Relaxed structures from a DFT study of atomic H adsorbed on Ru/Si-terminated CsCl-type RuSi(110) precovered with 6.2 P per nm²

They can include metastable forms and reference structures, such as a clean host or a free molecule. Learned potentials proposed many of the starting structures, and made any amorphous part.

A slab (HP6Ru32Si32), relaxed in rev-vdW-DF2 with the first 32 atoms held:
71
Lattice="10.1525 0 0 -3.3842 9.5719 0 0 0 22.5" pbc="T T F"
Ru 0.846 1.196 6
Si 3.384 1.196 6
Ru 5.922 1.196 6
Si 8.46 1.196 6
Si 0 3.59 6
Ru 2.538 3.59 6
Si 5.076 3.59 6
Ru 7.614 3.59 6
Ru -0.846 5.982 6
Si 1.692 5.982 6
Ru 4.23 5.982 6
Si 6.768 5.982 6
Si -1.692 8.375 6
Ru 0.846 8.375 6
Si 3.384 8.375 6
Ru 5.922 8.375 6
Si 0 0 8.072
Ru 2.538 0 8.072
Si 5.076 0 8.072
Ru 7.614 0 8.072
Ru -0.846 2.393 8.072
Si 1.692 2.393 8.072
Ru 4.23 2.393 8.072
Si 6.768 2.393 8.072
Si -1.692 4.786 8.072
Ru 0.846 4.786 8.072
Si 3.384 4.786 8.072
Ru 5.922 4.786 8.072
Ru -2.538 7.179 8.072
Si 0 7.179 8.072
Ru 2.538 7.179 8.072
Si 5.076 7.179 8.072
Ru 0.834 1.19 10.105
Ru 5.907 1.206 10.126
Ru 2.55 3.6 10.146
Ru 7.604 3.602 10.14
Ru 0.855 8.368 10.134
Ru 5.953 8.364 10.142
Si 3.356 1.215 10.153
Si 8.466 1.183 10.189
Si 0.018 3.552 10.16
Si 5.107 3.576 10.161
Ru -0.862 5.988 10.161
Si 1.659 6.002 10.164
Ru 4.22 5.981 10.153
Si 6.75 6.004 10.161
Si -1.689 8.391 10.203
Si 3.409 8.366 10.158
Si 5.076 0.004 12.109
Si -1.686 4.775 12.106
Si 3.385 4.793 12.114
Ru 2.576 0.128 12.174
Si 6.826 2.342 12.222
Ru -0.782 2.43 12.185
Si 1.708 2.416 12.236
Si -0.047 7.227 12.234
Si 5.065 7.175 12.231
Ru 4.194 9.463 12.17
Si 10.136 0.028 12.261
Ru 4.283 2.424 12.27
Ru 0.85 4.773 12.264
Ru 5.929 4.813 12.264
Ru 2.485 7.164 12.279
Ru 7.587 7.212 12.319
H 7.129 7.872 13.74
P 4.074 0.71 14.069
P -0.675 4.023 14.064
P 4.396 4.086 14.075
P 7.489 5.447 14.068
P 2.36 5.499 14.078
P 2.716 8.886 14.068

A slab (HP6Ru32Si32), relaxed in rev-vdW-DF2 with the first 32 atoms held:
71
Lattice="10.1525 0 0 -3.3842 9.5719 0 0 0 22.5" pbc="T T F"
Ru 0.846 1.196 6
Si 3.384 1.196 6
Ru 5.922 1.196 6
Si 8.46 1.196 6
Si 0 3.59 6
Ru 2.538 3.59 6
Si 5.076 3.59 6
Ru 7.614 3.59 6
Ru -0.846 5.982 6
Si 1.692 5.982 6
Ru 4.23 5.982 6
Si 6.768 5.982 6
Si -1.692 8.375 6
Ru 0.846 8.375 6
Si 3.384 8.375 6
Ru 5.922 8.375 6
Si 0 0 8.072
Ru 2.538 0 8.072
Si 5.076 0 8.072
Ru 7.614 0 8.072
Ru -0.846 2.393 8.072
Si 1.692 2.393 8.072
Ru 4.23 2.393 8.072
Si 6.768 2.393 8.072
Si -1.692 4.786 8.072
Ru 0.846 4.786 8.072
Si 3.384 4.786 8.072
Ru 5.922 4.786 8.072
Ru -2.538 7.179 8.072
Si 0 7.179 8.072
Ru 2.538 7.179 8.072
Si 5.076 7.179 8.072
Ru 0.838 1.186 10.118
Ru 2.543 3.578 10.143
Ru -0.825 5.964 10.142
Ru 4.242 5.982 10.143
Ru 0.871 8.361 10.142
Ru 5.93 8.386 10.118
Si 3.345 1.187 10.154
Ru 5.886 1.216 10.157
Si 8.472 1.188 10.195
Si 0.012 3.555 10.163
Si 5.098 3.574 10.169
Ru 7.584 3.617 10.157
Si 1.663 6.003 10.151
Si 6.764 6.023 10.154
Si -1.703 8.383 10.194
Si 3.421 8.376 10.163
Si 3.327 4.826 12.007
Si -1.682 4.786 12.116
Si 1.696 9.563 12.116
Ru 2.57 0.082 12.183
Ru -0.776 2.445 12.188
Si 6.823 2.354 12.221
Ru 7.547 7.122 12.184
Si -0.048 7.213 12.229
Ru 4.205 9.488 12.188
Si 1.683 2.383 12.252
Ru 4.22 2.432 12.332
Ru 0.857 4.795 12.283
Ru 5.882 4.783 12.332
Ru 2.534 7.165 12.283
Si 5.083 7.191 12.252
Si -3.382 9.571 12.287
P 4.371 4.088 14.001
P 4.053 0.666 14.067
P -0.697 4.052 14.075
P 2.417 5.471 14.094
P 7.491 5.529 14.067
P 2.716 8.879 14.075
H 4.693 3.858 15.381

A slab (HP6Ru32Si32), relaxed in rev-vdW-DF2 with the first 32 atoms held:
71
Lattice="10.1525 0 0 -3.3842 9.5719 0 0 0 22.5" pbc="T T F"
Ru 0.846 1.196 6
Si 3.384 1.196 6
Ru 5.922 1.196 6
Si 8.46 1.196 6
Si 0 3.59 6
Ru 2.538 3.59 6
Si 5.076 3.59 6
Ru 7.614 3.59 6
Ru -0.846 5.982 6
Si 1.692 5.982 6
Ru 4.23 5.982 6
Si 6.768 5.982 6
Si -1.692 8.375 6
Ru 0.846 8.375 6
Si 3.384 8.375 6
Ru 5.922 8.375 6
Si 0 0 8.072
Ru 2.538 0 8.072
Si 5.076 0 8.072
Ru 7.614 0 8.072
Ru -0.846 2.393 8.072
Si 1.692 2.393 8.072
Ru 4.23 2.393 8.072
Si 6.768 2.393 8.072
Si -1.692 4.786 8.072
Ru 0.846 4.786 8.072
Si 3.384 4.786 8.072
Ru 5.922 4.786 8.072
Ru -2.538 7.179 8.072
Si 0 7.179 8.072
Ru 2.538 7.179 8.072
Si 5.076 7.179 8.072
Ru 0.835 1.192 10.118
Ru 5.907 1.206 10.136
Ru 7.586 3.599 10.127
Ru -0.835 5.988 10.129
Ru 0.867 8.37 10.136
Ru 5.946 8.373 10.13
Si 3.349 1.207 10.159
Si 8.476 1.186 10.203
Si 0.021 3.557 10.152
Ru 2.535 3.607 10.159
Si 5.09 3.563 10.155
Si 1.671 6.007 10.165
Ru 4.243 5.966 10.169
Si 6.755 6.011 10.165
Si -1.697 8.395 10.201
Si 3.424 8.373 10.164
Si -1.653 4.749 12.018
Si 5.075 0.007 12.117
Si 3.377 4.794 12.112
Ru 2.565 0.102 12.184
Si 6.821 2.348 12.228
Si 1.694 2.409 12.25
Ru -0.77 2.455 12.191
Ru 7.564 7.126 12.221
Si -0.035 7.24 12.222
Si 5.082 7.184 12.237
Ru 4.209 9.491 12.187
Si -0.004 0.01 12.295
Ru 4.245 2.417 12.266
Ru 0.839 4.817 12.281
Ru 5.972 4.771 12.325
Ru 2.53 7.18 12.275
P 7.486 5.536 14.011
P 4.062 0.704 14.072
P -0.74 4.117 14.082
P 4.386 4.07 14.071
P 2.37 5.513 14.081
P 2.715 8.89 14.073
H 7.042 5.515 15.377

A slab (HP6Ru32Si32), relaxed in rev-vdW-DF2 with the first 32 atoms held:
71
Lattice="10.1525 0 0 -3.3842 9.5719 0 0 0 22.5" pbc="T T F"
Ru 0.846 1.196 6
Si 3.384 1.196 6
Ru 5.922 1.196 6
Si 8.46 1.196 6
Si 0 3.59 6
Ru 2.538 3.59 6
Si 5.076 3.59 6
Ru 7.614 3.59 6
Ru -0.846 5.982 6
Si 1.692 5.982 6
Ru 4.23 5.982 6
Si 6.768 5.982 6
Si -1.692 8.375 6
Ru 0.846 8.375 6
Si 3.384 8.375 6
Ru 5.922 8.375 6
Si 0 0 8.072
Ru 2.538 0 8.072
Si 5.076 0 8.072
Ru 7.614 0 8.072
Ru -0.846 2.393 8.072
Si 1.692 2.393 8.072
Ru 4.23 2.393 8.072
Si 6.768 2.393 8.072
Si -1.692 4.786 8.072
Ru 0.846 4.786 8.072
Si 3.384 4.786 8.072
Ru 5.922 4.786 8.072
Ru -2.538 7.179 8.072
Si 0 7.179 8.072
Ru 2.538 7.179 8.072
Si 5.076 7.179 8.072
Ru 0.831 1.192 10.126
Ru 5.913 1.198 10.142
Ru 7.61 3.598 10.141
Ru -0.832 5.969 10.135
Ru 0.864 8.367 10.135
Ru 5.922 8.392 10.126
Si 3.35 1.205 10.16
Si 8.466 1.195 10.182
Si 0.023 3.563 10.157
Ru 2.542 3.597 10.154
Si 5.098 3.574 10.16
Si 1.667 6.001 10.162
Ru 4.225 5.977 10.154
Si 6.75 6.012 10.16
Si -1.687 8.373 10.18
Si 3.418 8.364 10.157
Si 5.079 0 12.116
Si -1.691 4.784 12.116
Si 3.382 4.789 12.111
Ru 2.574 0.088 12.182
Ru -0.799 2.424 12.22
Si 6.782 2.384 12.195
Ru 7.544 7.116 12.182
Si -0.051 7.216 12.222
Si -3.304 9.514 12.21
Ru 4.222 9.525 12.222
Si 1.694 2.399 12.254
Ru 4.241 2.405 12.272
Ru 0.842 4.796 12.271
Ru 5.916 4.771 12.272
Ru 2.531 7.185 12.271
Si 5.074 7.178 12.256
H 8.958 0.838 13.251
P 4.048 0.694 14.073
P -0.709 4.073 14.076
P 4.392 4.074 14.08
P 2.372 5.504 14.075
P 7.465 5.525 14.073
P 2.696 8.888 14.076

A slab (HP6Ru32Si32), relaxed in rev-vdW-DF2 with the first 32 atoms held:
71
Lattice="10.1525 0 0 -3.3842 9.5719 0 0 0 22.5" pbc="T T F"
Ru 0.846 1.196 6
Si 3.384 1.196 6
Ru 5.922 1.196 6
Si 8.46 1.196 6
Si 0 3.59 6
Ru 2.538 3.59 6
Si 5.076 3.59 6
Ru 7.614 3.59 6
Ru -0.846 5.982 6
Si 1.692 5.982 6
Ru 4.23 5.982 6
Si 6.768 5.982 6
Si -1.692 8.375 6
Ru 0.846 8.375 6
Si 3.384 8.375 6
Ru 5.922 8.375 6
Si 0 0 8.072
Ru 2.538 0 8.072
Si 5.076 0 8.072
Ru 7.614 0 8.072
Ru -0.846 2.393 8.072
Si 1.692 2.393 8.072
Ru 4.23 2.393 8.072
Si 6.768 2.393 8.072
Si -1.692 4.786 8.072
Ru 0.846 4.786 8.072
Si 3.384 4.786 8.072
Ru 5.922 4.786 8.072
Ru -2.538 7.179 8.072
Si 0 7.179 8.072
Ru 2.538 7.179 8.072
Si 5.076 7.179 8.072
Ru 0.84 1.185 10.118
Ru 5.895 1.217 10.148
Ru 7.597 3.604 10.138
Ru -0.828 5.966 10.134
Ru 0.866 8.367 10.136
Ru 5.926 8.388 10.113
Si 3.351 1.199 10.174
Si 8.469 1.189 10.194
Si 0.014 3.555 10.157
Ru 2.549 3.586 10.164
Si 5.098 3.576 10.156
Si 1.669 5.997 10.156
Ru 4.232 5.971 10.154
Si 6.755 6.013 10.152
Si -1.708 8.38 10.185
Si 3.419 8.37 10.154
Si -1.687 4.782 12.101
Si 3.377 4.793 12.111
Si 1.701 9.559 12.1
Ru 2.552 0.062 12.186
Ru -0.783 2.444 12.183
Si 1.673 2.372 12.226
Si 6.816 2.366 12.238
Ru 7.538 7.121 12.175
Si -0.048 7.2 12.209
Si 5.079 7.196 12.222
Ru 4.196 9.492 12.183
Ru 4.231 2.389 12.316
Ru 0.857 4.794 12.275
Ru 5.915 4.756 12.28
Ru 2.533 7.16 12.268
Si 6.766 9.569 12.289
P 4.029 0.565 14.059
H 4.042 2.87 14.118
P -0.699 4.046 14.065
P 2.339 5.539 14.095
P 7.502 5.526 14.057
P 2.71 8.847 14.066
P 4.467 4.377 14.18
